Simulation summary

HISS predicts that a normal near-interfacial Ge-Ge bond in a nitrided-GeO₂-on-Ge structure ((001) orientation) (1.1 Å into the Ge from interface 2, total charge 0, reaction: among the atoms of Ge-Ge + H2O, a step that breaks Ge-Ge and O-H and forms Ge-H and Ge-H) (remark: one path at one site in one model; a more direct path may be much lower; not checked against measurements) has a forward activation energy of 2.45 eV and a back-reaction barrier, Eb,rev of 1.38 eV.